{"formula": "Sn2Te5", "sg": "C2/m", "xc": "r²SCAN", "unit-cell edge length a [Å]": 14.60, "length of lattice vector b [Å]": 4.314, "length of lattice vector c [Å]": 9.912, "density [g/cm^3]": 5.651, "average nearest-neighbor distance [Å]": 2.883, "lattice angle β of the conventional cell [deg]": 124.5}
{"formula": "OsUB4", "sg": "Cmmm, no. 65", "xc": "GGA-PBEsol", "formation energy [eV/atom]": -0.50}